Task: estimate the DFT-r2SCAN result for Mg2Cd2SeTe3 in Amm2.
Answer: lattice constant a 4.523 Å, lattice constant b 9.061 Å, lattice constant c 12.73 Å, density 4.678 g/cm³ and mean distance to the nearest neighbour 2.713 Å

Q: What does HISS give for the Hf-Fe-Al compound HfFe2Al in #225 (-2% [110] uniaxial strain)?
A: The magnetic moment is 0.25 μB/atom.